DFT results

Task: estimate the DFT-r2SCAN result for ZnMoN2 (P63/mmc) (ε_biax = -1.5% in the (10-10) plane).
Answer: volume 9.6 Å³/atom